We ran GGA-PBEsol on Zr3In2Al (space group P4/mmm) and found that its DOS within ~0.2 eV of E_F is 0.753 states/eV per atom, its modulus of rigidity (Hill average) is 54.73 GPa, its E_VRH is 140.1 GPa, its stiffness matrix element C11 is 172.4 GPa, its stiffness matrix element C12 is 63.91 GPa and its stiffness matrix element C13 is 81.35 GPa.
We ran PET-OMat-S (machine-learned potential) on the (1 0 0) surface of MnFe2Co3 (space group Cmmm) (film 8.3 angstroms in thickness) and found that its specific surface energy is 2.5 J m-2.